r2SCAN predicts that SrAg4 (No. 69) has a volume of 23.3 Å³ per atom.

EAM (force field) gives CoCu3Al6 (No. 156) a volume of 15.8 Å³ per atom.

PET-MAD-S 1.6 (machine-learned potential) predicts that BaTeS3 (No. 62) has a volume of 28.7 Å³ per atom.

BLYP predicts that SrHfO3 (No. 127) has a volume of 14.4 Å³ per atom.